DFT results

wurtzite ZnO (space group P63mc), Au on Zn's site, charge +1, Au relaxed off the site, no free-carrier scattering, 1e20 defects/cm³ | r2SCAN + T-matrix and Boltzmann transport (remark: this method missed its lab check on dopants that give free carriers; the defect's scattering is probably a little low; the longest shear waves are probably too slow; sensitive to a small gap between the defect's levels) | mean phonon-defect scattering rate from the force-constant change alone (0.5 THz) 0.027 ns⁻¹ | mean phonon-defect scattering rate from the force-constant change alone (1 THz) 0.37 ns⁻¹